NbAl5 (R-3c)
functional: HSE06
remark: doubtful: it includes the strain energy of another functional's geometry
formation energy: -0.3 eV per atom

hexagonal Sr₃ZnGa₃Si₂ (No. 189)
functional: HSE06
calculated band gap: 0.0 eV

RbLiHgF6 (P312)
functional: PET-MAD-S 1.6 (machine-learned potential)
lowest optical phonon at the zone centre (negative if imaginary): 64.95 cm⁻¹

tetragonal Na₂SrSiO₄ (No. 121)
functional: r²SCAN
formation energy: -2.7 eV per atom

reidite (ZrSiO4) (I41/a), +2.4% biaxial strain in the (001) plane
functional: LDA
energy relative to the unstrained cell: 17.15 meV/atom
mean in-plane stress, positive in tension: 11.58 GPa

LiNO3 (R32)
functional: LDA
volume: 9 Å³ per atom

Ba3Mg2ZnCu6 (C2/m)
functional: r²SCAN
density: 5.229 g/cm³
mean distance to the nearest neighbour: 2.687 Å
lattice constant a: 7.727 Å
lattice constant b: 13.41 Å
lattice constant c: 6.117 Å
β of the conventional cell: 114.6 °

SrNi3 (R-3m)
functional: r²SCAN
bulk modulus: 84 GPa